1. LiF(100), ligand transfer F* + Hacac → acac* + HF, which hands acac to a top Li atom (originally bonded to 5 F), 1.18 nm² cell: HSE06-D3(BJ)//r2SCAN+rVV10 (remark: not checked against measurements; other bonds change too) reaction energy (from the separated reactants to the adsorbed products, before desorption) 1.04 eV
2. surface reaction CCHCHCHC_ads → CHCHC_ads + CHC_ads on Rh(211) with an O precoverage of 5.6 × 10¹⁴ atoms/cm², 1.07 nm² cell: optB88-vdW//rev-vdW-DF2 (remark: not checked against measurements; the layer rearranges into a higher form than its reference, and a lower one may exist; the search may have missed a lower arrangement of the layer) reaction energy (each species adsorbed separately) 0.76 eV
3. the reaction SiH2Cl2* → SiH2Cl* + Cl* on Si-terminated tetragonal WSi2(112) precovered with 4.0 N(CH3)2 per nm², 1.24 nm² cell: rev-vdW-DF2 (remark: not checked against measurements) reaction energy (each species adsorbed separately) -0.76 eV
4. CH3(ads) → CH2(ads) + H(ads) on Mo(321) (CH3 precoverage 7.2 nm⁻²), 1.11 nm² cell: RPBE//rev-vdW-DF2 (remark: not checked against measurements; the search may have missed a lower arrangement of the layer) reaction energy (each species adsorbed separately) -0.46 eV